DFT results

hydroxyl-covered monoclinic HfO2(001) with a bridging OH density of 7.6 × 10¹⁴ cm⁻², C atom (bonded to H, 2 C and Hf, and to Hf of the surface) of intact adsorbed HfCp(NMe2)3, θ = 0.95 nm⁻²
functional: PBEsol ΔSCF on r2SCAN+rVV10 geometries
remark: its lab check passed, but had no case like this; partly dissociated, with a bond stretched by over 18%; at best metastable, as a reacted form is lower
core-level C 1s binding energy (from the vacuum level of the adsorbate-free surface, calibrated to one measured line): 288.75 eV